Computed values

formula & space group & system & functional & remark & result \\
\hline
CaIn2O4 & Fd-3m & In vacancy & r2SCAN with HSE06 band edges & - & ε(−2/−3) − E$_v$ 2.33 eV; E$_c$ − ε(−2/−3) 1.23 eV \\
rhombohedral CuGeAsS & R3m, no. 160 & point defect $\mathrm{Al_{Ge}}$ & r2SCAN with HSE06 band edges & - & ε(0/−1) − E$_v$ 0.07 eV; E$_c$ − ε(0/−1) 0.32 eV \\
CsOH & Pnma & C on O's site & r2SCAN with HSE06 band edges & further charges may be stable & ε(+2/+1) − E$_v$ 3.19 eV; E$_c$ − ε(+2/+1) 2.23 eV; ε(+1/0) − E$_v$ 3.62 eV; E$_c$ − ε(+1/0) 1.81 eV; ε(0/−1) − E$_v$ 4.20 eV; E$_c$ − ε(0/−1) 1.23 eV \\
monoclinic As$_2$SeS$_2$ & P2$_1$/c, no. 14 & point defect $\mathrm{N_{Se}}$ & r2SCAN+rVV10 with HSE06 band edges & - & ε(+1/0) − E$_v$ 0.22 eV; E$_c$ − ε(+1/0) 1.57 eV; ε(0/−1) − E$_v$ 0.63 eV; E$_c$ − ε(0/−1) 1.17 eV \\
tetragonal Ti$_2$Pd$_2$AlSb & I-42d, no. 122 & point defect $\mathrm{v_{Sb}}$ & r2SCAN with HSE06 band edges & - & ε(+1/0) − E$_v$ 0.54 eV; E$_c$ − ε(+1/0) 0.33 eV; ε(0/−1) − E$_v$ 0.66 eV; E$_c$ − ε(0/−1) 0.21 eV; ε(−1/−2) − E$_v$ 0.80 eV; E$_c$ − ε(−1/−2) 0.07 eV \\
monoclinic Ca$_3$Al$_2$P$_4$ & C2/c, no. 15 & point defect $\mathrm{H_{i}}$ & DD-RSH-CAM & - & ε(+1/−1) − E$_v$ 1.30 eV; E$_c$ − ε(+1/−1) 0.83 eV \\
LiGaSi$_2$O$_6$ clinopyroxene & C2/c, no. 15 & point defect $\mathrm{P_{Si}}$ & r2SCAN with HSE06 band edges & The perfect crystal gains by a distortion that a defect or a carrier set off in another calculation, so it is probably unstable at 0 K, and these numbers are for the undistorted form & ε(+1/0) − E$_v$ 5.47 eV; E$_c$ − ε(+1/0) 1.05 eV \\
zinc blende BAs & - & $\mathrm{v_{As}}$-$\mathrm{v_{B}}$ pair & r2SCAN meta-GGA & v_As–v_B(-2) can rearrange into a lower defect; v_As–v_B can rearrange into a lower defect & ε(−2/−3) − E$_v$ 1.49 eV \\